With rVV10, we obtain for a neutral S_Se center (site 7 of 7) in ordered VPtS₀.₅Se₃.₅ (Pm) (24-atom cell) a mean density of states in a window of roughly ±0.4 eV centred on EF of 0.447 states/eV per atom, a spin polarization P close to the Fermi level of 50.60 %, a net spin magnetic moment per cell of 3.821 μB and a highest spin moment of any atom of 1.116 μB.
With BEEF-vdW, we obtain for a Ga_Fe center in NiCo₂Fe (P4/mmm) (1 in 8) a mean density of states in a window of roughly ±0.4 eV centred on EF of 0.951 states/eV per atom, a spin polarization P close to the Fermi level of -53.97 %, a net spin magnetic moment per cell of 47.45 μB and a highest spin moment of any atom of 2.615 μB.
In experiments on GaMnCo2 (Fm-3m), the ordered moment is 3 μB (L21, for Mn). Calculations on Heusler GaMnCo₂ (Fm3̄m) with r²SCAN+rVV10 yield a mean density of states in a window of roughly ±0.4 eV centred on EF of 0.763 states/eV per atom, a spin polarization P close to the Fermi level of 11.43 % and a highest spin moment of any atom of 2.974 μB.
Calculations on Zn substituting for In in HfAu2In (Fm-3m) (1 in 8) with hybrid DFT (HSE06) yield a mean density of states in a window of roughly ±0.4 eV centred on EF of 0.224 states/eV per atom.
Calculations on Al₃C (R3̄m) with HSEsol yield a mean density of states in a window of roughly ±0.4 eV centred on EF of 0.213 states/eV per atom.
Calculations on a Co_Ni center in NiCa₄ (R3̄m) (1 in 7) with DFT (r2SCAN) yield a mean density of states in a window of roughly ±0.4 eV centred on EF of 0.704 states/eV per atom.
With HISS, we obtain for a Te_Se center in Ti₃Se₂ (I4/mmm) (1 in 10) a mean density of states in a window of roughly ±0.4 eV centred on EF of 0.372 states/eV per atom.
Calculations on a Ni_Cu center in Al₂CuTi₃ (P2/m) (1 in 4) with DFT (r2SCAN) yield a mean density of states in a window of roughly ±0.4 eV centred on EF of 0.930 states/eV per atom.
With hybrid DFT (HSE06), we obtain for a neutral Si_Ni center (site 2 of 3) in AgNi₄La₂Si₃ (P4̄m2) (30-atom cell) a mean density of states in a window of roughly ±0.4 eV centred on EF of 0.439 states/eV per atom.
With DFT (r2SCAN), we obtain for InPt₂U₂ (P4/mbm) (remark: not the ground state) a mean density of states in a window of roughly ±0.4 eV centred on EF of 1.212 states/eV per atom, a spin polarization P close to the Fermi level of 48.45 % and a highest spin moment of any atom of 2.287 μB.
Calculations on a Mg_Nb center (5-fold site) in tetragonal Nb₄N₃ (12.5% Mg) with r²SCAN-L yield a mean density of states in a window of roughly ±0.4 eV centred on EF of 0.368 states/eV per atom.
Calculations on a Fe_Co center in Al₅CoY (P4/mmm) (25% Fe) with DFT (r2SCAN) yield a mean density of states in a window of roughly ±0.4 eV centred on EF of 0.302 states/eV per atom.
With MN15-L, we obtain for Mo₂WCr₃C₆ (P3m1) a mean density of states in a window of roughly ±0.4 eV centred on EF of 0.281 states/eV per atom.
Calculations on FeMnLa₃Sb₃O₁₄ (R3̄m) with DFT (r2SCAN) yield a mean density of states in a window of roughly ±0.4 eV centred on EF of 0.134 states/eV per atom, a spin polarization P close to the Fermi level of -95.13 %, a highest spin moment of any atom of 4.524 μB and a mixing enthalpy with respect to R3̄m La₃Mn₂Sb₃O₁₄ and R3̄m La₃Fe₂Sb₃O₁₄ of 15.11 meV per atom.
With DFT-PBEsol, we obtain for a neutral Hᵢ center in Pt₃CaB (P6̄m2) (30-atom cell) a mean density of states in a window of roughly ±0.4 eV centred on EF of 0.239 states/eV per atom.
With DFT-PBEsol, we obtain for NbW₂TiO₈ (Cmmm) a mean density of states in a window of roughly ±0.4 eV centred on EF of 0.410 states/eV per atom, an isotropic shear modulus μ (Hill approximation) of 114.5 GPa, a VRH Young's modulus of 301.4 GPa, a VRH Poisson's ratio of 0.316, a polycrystalline longitudinal sound velocity of 7.303 km s⁻¹ and a transverse acoustic velocity vT in polycrystalline form of 3.789 km s⁻¹.
Calculations on a neutral Te interstitial in Hf3Sn2Se5Te5 (P1) (30-atom cell) with r²SCAN+D3(BJ) yield a mean density of states in a window of roughly ±0.4 eV centred on EF of 0.261 states/eV per atom.
Calculations on an In_Si center in CuRh₂Si (P4/mmm) (1 in 8) with DFT (r2SCAN) yield a mean density of states in a window of roughly ±0.4 eV centred on EF of 0.509 states/eV per atom.
Calculations on a neutral Au_Pd center (next to 4 Au, 6 Pd and 2 Sb) in Au₂Pd₅Sb (C2/m) (32-atom cell) with TM yield a mean density of states in a window of roughly ±0.4 eV centred on EF of 0.452 states/eV per atom.
Calculations on CuIrMo₆ (Pm3̄) with optB86b-vdW yield a mean density of states in a window of roughly ±0.4 eV centred on EF of 1.009 states/eV per atom.
With r²SCAN+SOC, we obtain for Zn₃Ag₂Au₆ (C2/m) a mean density of states in a window of roughly ±0.4 eV centred on EF of 0.252 states/eV per atom.
Calculations on a neutral V_Ge center in In₄La₃Ge (I4/mcm) (32-atom cell) with hybrid DFT (HSE06) yield a mean density of states in a window of roughly ±0.4 eV centred on EF of 0.493 states/eV per atom.
Calculations on a neutral Caᵢ center in CuCa₂N₂ (I4/mmm) (25-atom cell) with v2-sregTM (remark: doubtful: the average over energy may be far from the value at the Fermi level itself, and can even change the other way) yield a mean density of states in a window of roughly ±0.4 eV centred on EF of 0.568 states/eV per atom.
With TM, we obtain for a neutral Ni_Fe center (next to 3 Co, 4 Fe, 3 Ni and 2 Pd) in Ni₃PdCo₂Fe₆ (P2/m) (24-atom cell) a mean density of states in a window of roughly ±0.4 eV centred on EF of 0.817 states/eV per atom, a spin polarization P close to the Fermi level of -51.43 %, a net spin magnetic moment per cell of 40.89 μB and a highest spin moment of any atom of 2.733 μB.